{"compound": "gaseous SiF(NMe2)2⁻", "system": "singlet, anion of: bis(dimethylamido)fluorosilicon", "method": "ωB97X-D3(BJ)", "Si–F separation [Å]": 1.699, "shortest centre–ligand Si–N bond distance [Å]": 1.792, "longest Si–N distance from the central atom to a ligand [Å]": 1.836, "smallest F–Si–N valence angle [°]": 94, "widest F–Si–N angle [°]": 102, "∠N–Si–N [°]": 96}
{"compound": "gaseous SiH3F", "method": "PBE0-D3(BJ)", "d_Si-F [Å]": 1.60, "d_Si-H [Å]": 1.48}
{"compound": "gaseous SiF2(NH2)2⁺", "system": "doublet, cation of: diaminodifluorosilane", "method": "ωB97X-D3(BJ)", "Si(center)–F(ligand) distance [Å]": 1.553, "Si(center)–N(ligand) distance [Å]": 1.722, "∠F–Si–F [°]": 116, "angle subtended at Si by F and N [°]": 111, "∠N–Si–N [°]": 96}
{"compound": "gaseous SiF(OSiH3)", "system": "name: fluoro(siloxo)silicon", "method": "ωB97X-D3(BJ)", "Si(center)–F(ligand) distance [Å]": 1.625, "Si(center)–O(ligand) distance [Å]": 1.632, "F-Si-O angle (at the central atom) [degrees]": 101}
{"compound": "gaseous SiF(NHMe)⁺", "system": "doublet, cation of: fluoro(methylamido)silicon", "method": "ωB97X-D3(BJ)", "Si–F separation [Å]": 1.556, "Si–N separation [Å]": 1.635, "angle subtended at Si by F and N [°]": 119}
{"compound": "abstraction reaction SiF4 + H → SiF3 + HF in the gas phase", "method": "ωB97X-D3(BJ)", "length of the first reactant's silicon–fluorine bond undergoing reaction [Å]": 1.57, "MBO(Si–F) for the reacting bond in the first reactant": 1.20, "net charge on the Si atom in reactant 1 by Hirshfeld partitioning [e]": 0.69}
{"compound": "entrance-channel complex of the gas-phase MoOF4 + SiH(NH2)3 → MoH(O)F3 + SiF(NH2)3 reaction", "system": "singlet; second reactant: a molecular model of a hydride on nitride; surface modeled: silicon nitride", "method": "ωB97X-D3(BJ)", "r(Si–F) for the bond made in the reaction [Å]": 3.00, "silicon-fluorine bond order from Mayer analysis for the bond that the reaction forms": 0.02}
{"compound": "gaseous SiF2(NHMe)", "system": "name: difluoro(methylamido)silicon", "method": "ωB97X-D3(BJ)", "Si(center)–F(ligand) distance [Å]": 1.603, "Si–N separation [Å]": 1.701, "∠F–Si–F [°]": 109, "smallest F–Si–N valence angle [°]": 107, "widest F–Si–N angle [°]": 108}
{"compound": "gaseous SiF(OEt)⁺", "system": "doublet, cation of: ethoxofluorosilicon", "method": "ωB97X-D3(BJ)", "Si–F separation [Å]": 1.552, "Si–O separation [Å]": 1.557, "angle subtended at Si by F and O [°]": 118}
{"compound": "second intermediate in the aqueous cleavage of the Si-F bond of Si(OSiH3)3-F (a cluster model of fluorinated SiO2) by water", "system": "3 further explicit waters, in pure water, associative path; at this point: adduct", "method": "B3LYP-D4/C-PCM", "d(Si–F) for the bond to the leaving group [Å]": 1.688}
{"compound": "gaseous SiF4(AsH3)", "method": "PBE0-D3(BJ)", "R(Si-F), central atom-ligand [Å]": 1.562, "R(Si-As), central atom-ligand [Å]": 3.820, "intrinsic atomic orbital charge on the central Si [e]": 2.15, "Bader charge of the central Si atom [e]": 3.35}
{"compound": "gaseous SiF3(NH2)", "system": "name: aminotrifluorosilane", "method": "ωB97X-D3(BJ)", "Si(center)–F(ligand) distance [Å]": 1.580, "Si–N separation [Å]": 1.677, "min ∠F-Si-F [°]": 106, "max. bond angle F-Si-F [°]": 110, "smallest F–Si–N valence angle [°]": 110, "widest F–Si–N angle [°]": 116}
{"compound": "the second transition state in the aqueous cleavage of the Si-F bond of Si(OSiH3)(OH)2-F (a cluster model of fluorinated SiO2) by OH⁻", "system": "3 further explicit waters, etchant at 1 mol/L, associative path; at this point: Si-F breaks", "method": "B3LYP-D4/C-PCM", "d(Si–F) for the bond to the leaving group [Å]": 2.180, "imaginary-mode frequency νi (magnitude) [cm⁻¹]": 148}
{"compound": "the third transition state in the aqueous cleavage of the Si-F bond of Si(OH)F2-F by water (helped by HF)", "system": "3 further explicit waters, etchant at 1 mol/L, associative path; at this point: Si-F breaks and 3 H transfers", "method": "B3LYP-D4/C-PCM", "d(Si–F) for the bond to the leaving group [Å]": 2.199, "imaginary-mode frequency νi (magnitude) [cm⁻¹]": 248}
{"compound": "first transition state in the aqueous cleavage of the Si-F bond of Si(OH)F2-F by water (helped by HF)", "system": "3 further explicit waters, etchant at 1 mol/L, associative path; at this point: Si-O forms", "method": "B3LYP-D4/C-PCM", "d(Si–F) for the bond to the leaving group [Å]": 1.634, "imaginary-mode frequency νi (magnitude) [cm⁻¹]": 122, "forming Si–O bond distance [Å]": 2.186, "bond angle between the attacking and departing groups [°]": 175}
{"compound": "the reactant complex of the gas-phase ligand exchange TaF5 + SiH3N(CH3)2 → Ta(N(CH3)2)F4 + SiH3F", "system": "singlet", "method": "ωB97X-D3(BJ)", "r(Si–F) for the bond made in the reaction [Å]": 2.76, "silicon-fluorine bond order from Mayer analysis for the bond that the reaction forms": 0.05}